gas-phase ion-pair formation e⁻ + APTES → CH3CH2OSi(CH2CH2CH2)(OCH2CH3)2⁺ (rearranged) + NH2⁻ + e⁻, parent molecule: (3-aminopropyl)triethoxysilane
functional: B2GP-PLYP-D3(BJ)//ωB97X-D3(BJ)
remark: not checked against measurements
thermodynamic threshold (T = 0 K): 8.41 eV